Simulation summary

| Formula | Symmetry | Case | Theory | Result |
|---|---|---|---|---|
| triclinic SnLa6O12 | P-1 | (111) face, outermost layer 3 O, subsurface O | DFT-r2SCAN | γ_surf 0.67 J/m² |
| CdGa4P4S | R3m | (10-14) surface, ending in half a plane of Ga over S and, on the other side, ending in half a plane of Ga over GaP | DFT-r2SCAN | mean specific surface energy 1.03 J/m²; mean direction-averaged surface stress (tensile positive) 0.9 N/m |